DFT results

At the r2SCAN+U level, InMoO<sub>4</sub> [P2<sub>1</sub>/c, monoclinic] shows a largest phonon frequency in the Brillouin zone of 809 cm⁻¹, a highest Γ-point LO phonon wavenumber of 802 cm⁻¹, a mean vibrational frequency of 363 cm⁻¹, a Debye temperature from the mean phonon frequency of 696 K, a max. phononic bandgap width of 7 cm⁻¹ and a vibrational energy at 0 K of 67.5 meV/atom. According to r2SCAN+rVV10, Sr<sub>4</sub>As<sub>2</sub>Te [Fd-3m, cubic] has a largest phonon frequency in the Brillouin zone of 195 cm⁻¹, a highest Γ-point LO phonon wavenumber of 195 cm⁻¹, a mean vibrational frequency of 110 cm⁻¹, a Debye temperature from the mean phonon frequency of 212 K, a max. phononic bandgap width of 7 cm⁻¹ and a vibrational energy at 0 K of 20.5 meV/atom. According to r2SCAN, TiAl3-type HfGa<sub>3</sub> has a largest phonon frequency in the Brillouin zone of 237 cm⁻¹, a mean vibrational frequency of 142 cm⁻¹, a Debye temperature from the mean phonon frequency of 272 K, a max. phononic bandgap width of 0 cm⁻¹, a vibrational energy at 0 K of 26.4 meV/atom and a specific heat at constant volume at 298 K of 0.247 J/g·K. According to r2SCAN+rVV10, ordered Zr<sub>0.75</sub>Ti<sub>0.25</sub>S<sub>2</sub> [R-3m, rhombohedral] has a largest phonon frequency in the Brillouin zone of 362 cm⁻¹, a highest Γ-point LO phonon wavenumber of 359 cm⁻¹, a mean vibrational frequency of 219 cm⁻¹, a Debye temperature from the mean phonon frequency of 421 K, a max. phononic bandgap width of 0 cm⁻¹ and a vibrational energy at 0 K of 40.8 meV/atom.